Q: What does LC-ωPBE give for C6H8Al2O4 [P-1] (at 4.5 GPa)?
A: The computed Eg^dir is 9.493 eV.